compound; symmetry; system; method; remark; result; expt.
ordered LiAl0.5Ga0.5Se2; I-4, no. 82; -; HSE06+BSE; -; "reflectance at 589 nm 19.01 %; refractive index at 589 nm 2.546"; -
Nb3SnO8; P2, no. 3; -; DFT (PBEsol); -; "reflectance at 589 nm 25.10 %; refractive index at 589 nm 2.472; extinction coefficient at 589 nm 1.071; refractive index at 193 nm 1.642; extinction coefficient at 193 nm 1.356"; -
Pb3Se4; Pbam, no. 55; -; TPSS; -; "reflectance at 589 nm 34.18 %; refractive index at 589 nm 3.607; extinction coefficient at 589 nm 0.833; refractive index at 193 nm 0.935; extinction coefficient at 193 nm 1.805"; -
TaNi6Cd; P4/mmm; -2% biaxial strain in the (001) plane; DFT (PBEsol); -; "reflectance at 589 nm 62.44 %; refractive index at 589 nm 2.818; extinction coefficient at 589 nm 3.929; refractive index at 193 nm 1.214; extinction coefficient at 193 nm 1.992"; -
Ba2LiAg3Al4; P-4m2; on the lattice of Ba2LiAg3Sn4; r2SCAN meta-GGA; -; "reflectance at 589 nm 63.43 %; refractive index at 589 nm 1.642; extinction coefficient at 589 nm 3.314; refractive index at 193 nm 0.677; extinction coefficient at 193 nm 1.501"; -
As2SSe2; C2/m, no. 12; at a pressure of 0.5 GPa; MN12-SX; -; "reflectance at 589 nm 44.28 %; refractive index at 589 nm 4.737; extinction coefficient at 589 nm 1.043; refractive index at 193 nm 1.254; extinction coefficient at 193 nm 2.224"; As2SSe2 (amorphous) at ambient pressure: refractive index 2.7 (at 1550 nm)
PdPt3Ge8; Pm-3m, no. 221; -; AM05; doubtful; "reflectance at 589 nm 59.64 %; refractive index at 589 nm 2.541; extinction coefficient at 589 nm 3.556"; -
PtCu3; Pmm2, no. 25; -3% [010] uniaxial strain; TASK; -; "reflectance at 589 nm 62.55 %; refractive index at 589 nm 2.491; extinction coefficient at 589 nm 3.797; refractive index at 193 nm 1.394; extinction coefficient at 193 nm 1.738"; -
Cu2SnAs2; I-42d; on the lattice of Cu2GeAs2; DFT (PBEsol); -; "reflectance at 589 nm 57.34 %; refractive index at 589 nm 5.346; extinction coefficient at 589 nm 3.140; refractive index at 193 nm 1.370; extinction coefficient at 193 nm 2.448"; -
Ga3AlNP3; R3m; -; DFT (PBEsol); -; "reflectance at 589 nm 30.55 %; refractive index at 589 nm 3.449; extinction coefficient at 589 nm 0.265; refractive index at 193 nm 1.527; extinction coefficient at 193 nm 2.723"; -
NbAg3; P4/nmm, no. 129; -1% [001] uniaxial strain; DFT (PBEsol); -; "reflectance at 589 nm 67.13 %; refractive index at 589 nm 2.151; extinction coefficient at 589 nm 4.031; refractive index at 193 nm 0.966; extinction coefficient at 193 nm 1.783"; -
Ca2BiSbO6; R-3; -; HSE06+BSE; -; "reflectance at 589 nm 15.59 %; refractive index at 589 nm 2.305"; -
TiIr; Pmma, no. 51; -; SCAN; -; "reflectance at 589 nm 54.47 %; refractive index at 589 nm 4.525; refractive index at 193 nm 1.217; extinction coefficient at 193 nm 2.813"; -
ordered Tl2Cd0.5Hg0.5Te2; P2/m, no. 10; -; DFT (PBEsol); -; "reflectance at 589 nm 50.92 %; refractive index at 589 nm 4.702; refractive index at 193 nm 0.897; extinction coefficient at 193 nm 1.738"; -
MgPdAu6; I4/mmm, no. 139; -0.8% (001) biaxial strain; r2SCAN meta-GGA; -; "reflectance at 589 nm 63.54 %; refractive index at 589 nm 1.604; extinction coefficient at 589 nm 3.288; refractive index at 193 nm 1.388; extinction coefficient at 193 nm 1.513"; -
C54 TiGe2; Fddd; -; r2SCAN meta-GGA; -; "reflectance at 589 nm 51.48 %; refractive index at 589 nm 3.914; extinction coefficient at 589 nm 2.849; refractive index at 193 nm 1.409; extinction coefficient at 193 nm 3.281"; -
CrSn2O6; P42/mnm, no. 136; -0.8% [110] uniaxial strain; DFT (PBEsol); -; "reflectance at 589 nm 19.79 %; refractive index at 589 nm 2.494; extinction coefficient at 589 nm 0.479; refractive index at 193 nm 1.864; extinction coefficient at 193 nm 1.306"; -
CrRhNi2; F222, no. 22; -; DFT (PBEsol); doubtful: it relaxed to a cell whose proportions differ from the given one's by over 8%; "reflectance at 589 nm 74.96 %; refractive index at 589 nm 3.591; extinction coefficient at 589 nm 6.024; refractive index at 193 nm 0.882; extinction coefficient at 193 nm 2.046"; -
NiAg8; I4/mmm, no. 139; -; r2SCAN meta-GGA; -; "reflectance at 589 nm 83.36 %; refractive index at 589 nm 0.917; extinction coefficient at 589 nm 4.286; extinction coefficient at 193 nm 1.419"; -
LaNi2AsN; Cmcm, no. 63; +3% shear deformation between [001] and [010]; r2SCAN meta-GGA; -; "reflectance at 589 nm 45.14 %; refractive index at 589 nm 2.401; extinction coefficient at 589 nm 2.437; refractive index at 193 nm 2.082; extinction coefficient at 193 nm 1.354"; -
Cu2HgSnSSe3; Cm; -; r2SCAN meta-GGA; -; "reflectance at 589 nm 28.18 %; refractive index at 589 nm 2.795; extinction coefficient at 589 nm 1.079; refractive index at 193 nm 2.040; extinction coefficient at 193 nm 1.658"; -
Ru2BiO6; P-31m, no. 162; +3% (0001) biaxial strain; DFT (PBEsol); -; "reflectance at 589 nm 24.04 %; refractive index at 589 nm 2.647; refractive index at 193 nm 2.082; extinction coefficient at 193 nm 1.610"; -
ThRhAs; P-43m, no. 215; -; DFT (PBEsol); -; "reflectance at 589 nm 52.48 %; refractive index at 589 nm 3.185; extinction coefficient at 589 nm 3.049; refractive index at 193 nm 1.267; extinction coefficient at 193 nm 2.260"; -
TiMoTaC3; C2, no. 5; -; TPSS; -; "reflectance at 589 nm 40.94 %; refractive index at 589 nm 2.791; extinction coefficient at 589 nm 2.128; refractive index at 193 nm 1.927; extinction coefficient at 193 nm 2.424"; -
ordered Sn0.5Si2.5C; Pmm2, no. 25; -; SCAN+rVV10; -; "reflectance at 589 nm 58.44 %; refractive index at 589 nm 3.653; extinction coefficient at 589 nm 3.675; refractive index at 193 nm 1.038; extinction coefficient at 193 nm 2.645"; -
Sc2Cu; I4/mmm; -; r2SCAN meta-GGA; -; "reflectance at 589 nm 54.39 %; refractive index at 589 nm 1.642; extinction coefficient at 589 nm 2.724; refractive index at 193 nm 1.318; extinction coefficient at 193 nm 1.641"; -
Pd3TeSSe4; P3m1, no. 156; -; r²SCAN+D3(BJ); -; "reflectance at 589 nm 71.01 %; refractive index at 589 nm 2.776; extinction coefficient at 589 nm 4.904; refractive index at 193 nm 1.470; extinction coefficient at 193 nm 0.932"; -
La2Ni4CuSi3; P-4m2, no. 115; -; r2SCAN meta-GGA; -; "reflectance at 589 nm 53.65 %; refractive index at 589 nm 2.540; extinction coefficient at 589 nm 3.064; refractive index at 193 nm 1.616; extinction coefficient at 193 nm 1.933"; -
V6GePb; Pm-3, no. 200; at a pressure of 6 GPa; DFT-LDA; -; "reflectance at 589 nm 57.45 %; refractive index at 589 nm 3.476; extinction coefficient at 589 nm 3.555; refractive index at 193 nm 2.056; extinction coefficient at 193 nm 2.446"; -
Ru3Ni2Al5; P2/m, no. 10; -; DFT (PBEsol); -; "reflectance at 589 nm 53.50 %; refractive index at 589 nm 2.782; extinction coefficient at 589 nm 3.103; refractive index at 193 nm 2.342; extinction coefficient at 193 nm 1.938"; -
SbRuO3; Pm-3m, no. 221; -; revTPSS; doubtful; "reflectance at 589 nm 56.13 %; refractive index at 589 nm 1.656; extinction coefficient at 589 nm 2.836"; -
B2 NiTi; Pm-3m, no. 221; -; DFT (PBEsol); -; "reflectance at 589 nm 33.66 %; extinction coefficient at 589 nm 1.442; refractive index at 193 nm 0.936"; -